{"compound": "wurtzite ZnO", "space_group": "P63mc", "system": "vacancy of Zn next to interstitial H, charge 0, spin 1/2, about C1 symmetry, nucleus: Zn with 4 O at 1.94 to 2.00 Å, 2.0 Å from the atom with the most spin, the higher in isotropic coupling's size of 2 such", "method": "r2SCAN on HSE06 geometries", "quadrupole coupling eQVzz/h of ⁶⁷Zn [MHz]": 12.8, "net spin on the atom (in its Voronoi cell) [electrons]": 0.012}